amorphous multicomponent oxide with In, Ga and Zn cations in a mole ratio of 3:2:1, In atom (bonded to 6 O; 3.45 Å from the defect) at an O vacancy (charge +2; the missing O was bonded to 1 In, 1 Ga and 2 Zn; nearest metals Ga at 2.3 Å, Zn at 2.3 Å, Zn at 2.5 Å, In at 2.6 Å and Zn at 3.1 Å) by HSE06 on r2SCAN geometries (remark: such values missed their lab check, which had only other elements; a learned potential made the glass) -> C_Q(¹¹⁵In) 177 MHz
amorphous indium zinc oxide with an atomic In:Zn ratio of 2:1, In atom (bonded to 6 O; 2.96 Å from the defect) at interstitial H (charge +1; as a hydroxyl; nearest metals Zn at 2.4 Å, In at 2.6 Å, In at 2.8 Å, In at 2.9 Å and In at 3.0 Å) by LAK on r2SCAN geometries (remark: such values missed their lab check, which had only other elements; a learned potential made the glass; the structure isn't a minimum in HSE06) -> C_Q(¹¹⁵In) -215 MHz
amorphous In2O3, In atom (bonded to 6 O at 2.07 to 2.24 Å), defect-free, quenched sample 7 by HSE06 on r2SCAN geometries (remark: such values missed their lab check, which had only other elements; a learned potential made the glass) -> C_Q(¹¹⁵In) 150 MHz
amorphous indium gallium oxide with an atomic In:Ga ratio of 3:1, In atom (neighbours O at 2.13, 2.16, 2.19, 2.21 and 2.28 Å; H at 1.97 Å; nearest metal In at 3.23 Å; 1.97 Å from the defect) at an O vacancy holding one H (charge +1; as H on metal; the missing O was bonded to 4 In; nearest metals In at 2.2 Å, In at 2.3 Å, In at 2.3 Å, In at 2.4 Å and In at 3.6 Å) by LAK on r2SCAN geometries (remark: such values missed their lab check, which had only other elements; a learned potential made the glass; the sign means little, as η is near 1) -> C_Q(¹¹⁵In) -103 MHz, electric field gradient asymmetry parameter 0.93
amorphous multicomponent oxide with In, Ga and Zn cations in a mole ratio of 3:1:1, In atom (bonded to 6 O at 2.10 to 2.28 Å), undefected host, quenched structure no. 7 by r2SCAN (remark: such values missed their lab check, which had only other elements; a learned potential made the glass) -> C_Q(¹¹⁵In) 187 MHz, electric field gradient asymmetry parameter 0.82
amorphous indium gallium oxide with an atomic In:Ga ratio of 2:1, In atom (bonded to 5 O and 1 H; to 6 O without the defect; 1.97 Å from the defect) at an O vacancy holding two H (charge +2; as one H on metal and a hydroxyl; the missing O was bonded to 4 In; nearest metals In at 2.1 Å, In at 2.2 Å, In at 2.5 Å, In at 2.6 Å and Ga at 3.6 Å) by LAK on r2SCAN geometries (remark: such values missed their lab check, which had only other elements; a learned potential made the glass) -> C_Q(¹¹⁵In) 83 MHz
amorphous multicomponent oxide with In, Ga and Zn cations in a mole ratio of 4:1:1, In atom (bonded to 5 O; to 6 O without the defect; 2.38 Å from the defect) at an O vacancy (charge 0; the missing O was bonded to 2 In, 1 Ga and 1 Zn; nearest metals Zn at 1.7 Å, Ga at 1.7 Å, In at 2.4 Å, In at 2.4 Å and Ga at 3.3 Å) by r2SCAN (remark: such values missed their lab check, which had only other elements; a learned potential made the glass; the sign means little, as η is near 1) -> C_Q(¹¹⁵In) -143 MHz, electric field gradient asymmetry parameter 0.92
amorphous multicomponent oxide with In, Ga and Zn cations in a mole ratio of 10:1:1, In atom (bonded to 5 O at 2.05 to 2.27 Å), undefected host, quenched structure no. 5 by r2SCAN (remark: such values missed their lab check, which had only other elements; a learned potential made the glass) -> C_Q(¹¹⁵In) -169 MHz, electric field gradient asymmetry parameter 0.22